Simulation summary

Formula & Space group & System & Method & Remark & Result \\
\hline
cubic diamond (C) & - & $\mathrm{Ni_{i}}$ & HSE & - & closest nickel–carbon distance, charge state +1 1.64 angstrom; closest nickel–carbon distance, charge state 0 1.72 angstrom \\
baddeleyite-type HfO$_2$ & - & $\mathrm{Rh_{Hf}}$, charge -3, atom: O with 2 Hf at 2.01 to 2.10 Å and 1 Rh at 2.10 Å, 2.1 Å from the defect & r2SCAN ΔSCF & such values missed their lab check & O 1s XPS chemical shift vs. the equivalent site in the defect-free crystal -0.92 eV; O 1s XPS chemical shift vs. the mean of all oxygen sites in the defect-free crystal -1.17 eV; initial-state term of ΔE$_B$(O 1s) (defective minus perfect crystal, same site) -0.64 eV; screening contribution to the O 1s binding-energy shift with respect to the corresponding site in the pristine crystal -0.28 eV \\
bond scission of adsorbed Ru(CO)$_3$ that gives Ru(CO)$_2$* and CO* on the Al-terminated (100) surface of RuAl & - & - & optB88-vdW//rev-vdW-DF2 & the same calculation in rev-vdW-DF2 missed its lab check & activation energy from the adsorbed reactant 1.52 eV \\
the gas-phase dissociation LaCl3(AsH3) → LaCl3 + AsH3 & - & - & r2SCAN-D4//ωB97X-D3(BJ) & not checked against measurements & bond dissociation energy at 0 K 0.54 eV \\
Al(N(CH$_3$)$_2$)3 surface species on the Al-terminated (110) facet of Al$_3$Ti & - & - & rev-vdW-DF2 & - & change in zero-point energy upon adsorption 0.04 eV; net Bader charge of the adsorbate -0.93 e; work-function difference between the surface with and without the adsorbate, one adsorbate per 1.87 nm² -0.48 eV; top harmonic vibrational frequency of the adsorbed species 3010 cm^-1 \\
bare Ru(0001) surface & - & reaction Ru(chd)(CO)3 → C9H7O3Ru* + H* (by C-H scission; Ru(chd)(CO)3 = tricarbonyl(1,3-cyclohexadiene)ruthenium) at a full inhibitor layer of (dimethylamino)trimethylsilane (bound by SiMe3(NMe2) → SiC5H14N* + ½ H2; 1.9 per nm²), A = 1.57 nm², P = 10 Pa & transition-state theory on r2SCAN+rVV10 & not checked against measurements; from a constrained structure, not a true saddle; the inhibitors move aside, over an unknown barrier; the top may be a constrained point on the way into the layer; with estimated vibrations & log10 of the net rate per site in s⁻¹ at 150 °C, ignoring competing reactions -9.5; log10 of the net rate per site in s⁻¹ at 250 °C, ignoring competing reactions -8.1; log10 of the net rate per site in s⁻¹ at 350 °C, ignoring competing reactions -7.1 \\
Rh(CH2CHCH) adsorbed on Al/Rh-terminated RhAl(110) & - & - & optB88-vdW//rev-vdW-DF2 & the same calculation in rev-vdW-DF2 missed its lab check & formation energy relative to Rh(s), CH$_4$(g) and H$_2$(g) 3.56 eV \\
SiFI3* → SiFI2* + I* on the (111) surface of NiSi2 & - & - & non-spin-polarized r2SCAN+rVV10//rev-vdW-DF2 in VASP & the same calculation in rev-vdW-DF2 missed its lab check; these minima needn't be the lowest & forward activation energy from the local minimum immediately preceding the transition state 0.306 eV; reverse activation barrier from the local minimum immediately after the transition state 1.554 eV \\
gas-phase bond fission of InFCl yielding InF + Cl & - & - & ωB97M-V//ωB97X-D3(BJ) & not checked against measurements & bond dissociation energy at 0 K 1.74 eV \\
amorphous indium-gallium oxide (1:2 In:Ga) & - & O atom (bonded to 3 Ga at 1.85 to 1.94 Å), defect-free, melt-quenched sample 1 & r2SCAN with semicore states & such values missed their lab check; a learned potential made the glass & C_Q(¹⁷O) 6.46 MHz \\
diamond cubic Si & Fd-3m & N on Si's site next to Zn on Si's site, charge 0, spin 1/2, about Cs symmetry, nucleus: Si with 3 Si at 2.33 to 2.36 Å and 1 Zn at 2.39 Å, 3.87 Å from the atom with the most spin & PBEsol on HSE06 geometries & - & integrated spin magnetization in the atom's Voronoi volume 0.010 electrons \\
isolated S⁰–Bi⁰ atom pair & - & lowest-energy state found, separate α and β spatial orbitals & scalar-relativistic CCSD(T) & unlike r2SCAN's & 2M_S at R = 0.6 Å 1 \\
an adlayer of NO on Al-terminated γ-TiAl(110) & - & 1.37 nm² cell & r2SCAN+rVV10//rev-vdW-DF2 & not checked against measurements; at best metastable in rev-vdW-DF2; the slab's lower magnetic state isn't used & adsorption energy per adsorbate averaged over the adlayer, 4.4 per square nanometre, negative if bound -3.50 eV \\
amorphous In-Ga-Zn-O (In:Ga:Zn = 4:1:1) & - & O atom (bonded to 3 In and 1 Zn; 3.47 Å from the defect) at interstitial H (charge -1; as H on metal; nearest metals Zn at 1.8 Å, In at 1.8 Å, In at 2.8 Å, Ga at 2.9 Å and In at 3.0 Å) & HSE06 on r2SCAN geometries & such values missed their lab check; a learned potential made the glass; usually not the lowest form at this charge & C_Q(¹⁷O) 2.26 MHz \\
amorphous WO3 with 4.1 OH per nm² (a model of tungsten's native oxide) & - & MoO2Br2 adsorbed, 1.46 nm² cell, gas at 10 Pa & transition-state theory on optB88-vdW//r2SCAN+rVV10 & not checked against measurements; one patch of a glass that a learned potential made & log10 θ$_{eq}$ of the intact molecule at 250 °C, neglecting reactions -6.2 \\
the gas-phase ligand exchange Rh(CH2CHCH2)(CO)2 + BH3 → RhH(CO)2 + BH2CH2CHCH2 & - & - & PW6B95-D3(BJ)//ωB97X-D3(BJ) & not checked against measurements & 298 K enthalpy of the transition structure for elementary step 2 of 2 on the singlet PES relative to infinitely separated reactants -23.8 kJ/mol \\